DFT results

The (11-20) facet of LaSF (lanthanum fluorosulfide) in P-6m2 (4.1 Å thin film) was studied in HSE06 hybrid DFT, where its ionisation energy equals 7.41 eV. Within PET-OMAD-S (machine-learned potential), the (0001) facet of D024 ZrPt3 in P63/mmc (20.8 Å thin film) is found to have an E_surf of 1.85 J/m^2. Au substituting for Co (AuCo) in FeCoHfSi2 in I-4m2 (substituted fraction x = 1/5) was studied in HISS, where its density of states N(E) averaged over approximately EF ± 0.4 eV equals 0.239 states/eV per atom. Si substituting for Ga (SiGa) in Ca3Ir2Ga in R-3c (substituted fraction x = 1/4) was studied in PET-OMAD-S (machine-learned potential), where its substitutional energy equals -0.65 eV. Within DFT (PBEsol), ZrTi2Ru3 in P4/mmm is found to have a lowest zone-centre optic mode frequency (negative when imaginary) of 100.5 cm⁻¹. Within HSE06 hybrid DFT, the (110) facet of In3As2Sb in Cmc21 (4.3 Å thin film) is found to have a theoretical Eg^dir of 2.487 eV. Within optB86b-vdW, the (001) facet of LaAu4 in I4/mmm (9.7 Å thin film) is found to have a density of states N(E) averaged over approximately EF ± 0.2 eV of 0.375 states/eV per atom. The (11-20) facet of HgP2 in Cm (6.7 Å thin film) was studied in HISS+SOC, where its EA equals 5.03 eV. Cu2CdSnSe2Te2 in Fmm2 was studied in r2SCAN meta-GGA, where its unit-cell parameter a equals 8.559 Å, its unit-cell edge length b equals 8.594 Å, its c lattice constant equals 11.90 Å, its mass per unit volume equals 5.851 g cm⁻³, its average nearest-neighbour interatomic distance equals 2.530 Å and its average distance from Sn to its 4 nearest neighbors equals 2.695 Å. Within r2SCAN meta-GGA, the (110) facet of TaNb3Ru4 in P4/mmm (4.3 Å thin film) is found to have an average nearest-neighbour interatomic distance of 2.604 Å, an extent of the slab's atomic coordinates along the surface normal of 2.203 Å and a shortest interatomic contact of 2.597 Å. Within DFT (PBEsol), MnFe3Au8Zn4 in Pm-3m is found to have a mass per unit volume of 14.21 g cm⁻³, an average nearest-neighbour interatomic distance of 2.685 Å, a unit-cell parameter a of 6.220 Å, an average distance from Mn to its 8 nearest neighbors of 2.711 Å and an average distance from Fe to its 8 nearest neighbors of 2.688 Å. Zn substituting for Si (ZnSi) in Zr6FeSi2 in P31m (substituted fraction x = 1/6) was studied in r2SCAN meta-GGA, where its substitutional energy equals 1.56 eV. Within HSE06 hybrid DFT, Y2NiF8 in C2/m (remark: doubtful: two programs disagree under PBEsol) is found to have a theoretical band gap Eg of 6.25 eV. Cd2ZnS2Te in Imm2 was studied in HSE06 hybrid DFT, where its theoretical Eg^dir equals 1.419 eV. Y substituting for La in La2Au3GaAl4 in C222 (1 in 6) was studied in HSE06 hybrid DFT (remark: doubtful: it includes the strain energy of another functional's geometry), where its substitutional energy equals 0.38 eV. A neutral vacant Ta site (VTa) (next to 8 Ta) in Ti2Ta5 in I4/mmm (tantalum-rich, 35 atoms/cell) was studied in r2SCAN meta-GGA, where its defect formation energy equals 2.94 eV. Within DFT (PBEsol), P substituting for Sn (PSn) in stannite-type CZTS (substituted fraction x = 1/4) is found to have a substitutional energy of 1.58 eV. Within r2SCAN-L, Tb2O2Te (terbium oxytelluride) in I4/mmm is found to have a magnetization M of 2.40 Bohr magnetons per atom. Within DFT (PBEsol), the (010) facet of RbBeCl3 in Cmc21 (13.7 Å thin film) is found to have an E_surf of 0.10 J/m^2. NaCrSe2 in P-3m1 was studied in r2SCAN meta-GGA, where its highest spin magnetic moment among all atomic sites equals 3.086 Bohr magnetons. Measurements on NaCrSe2 (R-3m) find an ordered moment of 2.3 μB (for Cr, neutron diffraction). The (11-20) facet of Rh2Co5Ni in R3m (3.8 Å thin film) was studied in DFT (PBEsol), where its E_surf equals 2.69 J/m^2. The (11-20) facet of LiNbO2 (lithium niobite) in R3m (5.8 Å thin film) was studied in r2SCAN+D3(BJ), where its E_surf equals 2.76 J/m^2. Ca substituting for Sr (CaSr) (site 1 of 2) in SrAuP in P-6m2 (substituted fraction x = 1/12) was studied in DFT (PBEsol), where its density of states N(E) averaged over approximately EF ± 0.4 eV equals 0.211 states/eV per atom. Zr substituting for Sc (ZrSc) in ScIrCoGa in F-43m (substituted fraction x = 1/8) was studied in r2SCAN meta-GGA, where its density of states N(E) averaged over approximately EF ± 0.4 eV equals 0.399 states/eV per atom and its highest spin magnetic moment among all atomic sites equals 0.951 Bohr magnetons. The (110) facet of Y2RuNi in Fm-3m (4.7 Å thin film) was studied in r2SCAN+rVV10, where its E_surf equals 1.47 J/m^2. Within DFT (PBEsol), the (11-20) facet of AuSnBi in P3m1 (10.5 Å thin film) is found to have a vacuum work function of 4.17 eV. Within r2SCAN+D3(BJ), InGeTe3 in P-31m is found to have a theoretical maximum gap around the Fermi energy of 0.771 eV and a theoretical occupied-unoccupied gap of 0.771 eV. Within DFT-LDA, CaRhGeSi2 in I4mm is found to have a density of states N(E) averaged over approximately EF ± 0.4 eV of 0.376 states/eV per atom. Au substituting for Ir (AuIr) in Mo6IrPt in Pm-3 (substituted fraction x = 1/4) was studied in r2SCAN meta-GGA, where its unit-cell parameter a equals 4.990 Å, its ⟨dNN⟩ (dopant site, 12-fold coordination) equals 2.805 Å and its change in average atomic volume equals 0.398 %. Ge2SeTe in R3m was studied in vdW-DF-cx (remark: doubtful: it includes the strain energy of another functional's geometry), where its E_form equals -0.16 eV atom⁻¹. Within DFT (PBEsol), Sn substituting for Ga (next to 3 As and 1 Sb) in In2GaAs2Sb in P1 (1 in 6) is found to have a substitutional energy of 0.68 eV. Within WC, Ag4In4Se3S5 in P1 (remark: doubtful: it includes the strain energy of another functional's geometry) is found to have an E_form of -0.40 eV atom⁻¹.